We ran RPBE on a zinc adatom on iron (100) and found that its d(ad–Fe), shortest, most stable site is 2.56 Å, its height above the topmost atom of the clean surface at the most stable adsorption site is 1.40 Å, its Bader charge q in the most favorable site is -0.14 e and its absolute value of the Hirshfeld-projected spin moment on the adatom, most stable site is 0.13 μ_B.